rev-vdW-DF2 predicts that Sc5SbS4Te5 (P3m1) has an E_f of -1.3 eV atom⁻¹.
r²SCAN gives PtAlCu10 (P-62m) a R(589 nm) of 69.39 %, an extinction coefficient k at 589 nm of 3.894, a 193 nm refractive index of 1.198 and an extinction coefficient k at 193 nm of 1.693.
PBE0 predicts that Ta2LuYO8 (I-4) has a calculated band gap of 6.8 eV.
GGA-PBEsol predicts that Sc2Ba2O5 (P4/mmm) has an average electron effective mass of 0.71 m₀.
r²SCAN gives Hf2Ti2Mn3Ir (Pmmm) (-0.8% biaxial strain in the (100) plane) (remark: doubtful) a DOS near E_F (about ±0.2 eV) of 0.621 states/eV per atom, a spin polarisation of the electronic states near the Fermi level of -68.24 % and a largest atomic spin magnetic moment of 1.044 μB.
r2SCAN+D3(BJ) predicts that C16H22Br6F2Sb2Sn (P-1) has a calculated lowest direct bandgap of 2.250 eV.
GGA-PBEsol predicts that InCr6Si (Pm-3) (+1% (001) biaxial strain) has a DOS near E_F (about ±0.2 eV) of 0.631 states/eV per atom, a total energy per atom referenced to zero strain of 3.199 meV/atom and an avg. in-plane stress (+ = tension) of 4.184 GPa.
GGA-PBEsol gives InCuAu2 (Fm-3m) a volume per atom of 17 A^3/atom.
r²SCAN gives Al2CoRh (P4/mmm) (P4/mmm ordering, 67% unlike pairs) (remark: doubtful: it includes the strain energy of another functional's geometry) an energy per atom referenced to the Fm-3m atomic arrangement of -15.34 meV/atom.
In the lab, Cr2B (I4/mcm) shows a band gap of 0 eV (tetragonal, metallic, no gap). N12-SX gives Cr2B (I4/mcm) a calculated band gap of 0.0 eV.
MACE-MPA-0 (machine-learned potential) predicts that LaO3 (Cmcm) has a volume per atom of 14 A^3/atom.
BEEF-vdW gives AlCr3 (Pm-3n) a VRH Poisson's ratio of 0.257, a polycrystalline longitudinal sound velocity of 7.696 km s⁻¹, a polycrystalline shear wave velocity of 4.400 km s⁻¹ and a Debye temperature from elastic constants of 633.4 K.
PET-OMAD-S (machine-learned potential) predicts that Mg3TiRh4 (P4/mmm) has a volume per atom of 14 A^3/atom.
AK13 gives AlGaIn2N4 (Amm2) (-1% [100] uniaxial strain) a calculated band gap of 1.4 eV.
rSCAN gives NbSi (P63/mmc) a DOS near E_F (about ±0.4 eV) of 0.567 states/eV per atom.
GGA-PBEsol gives Sr2ErPt4Ga3 (P-4m2) an E_f of -0.9 eV atom⁻¹.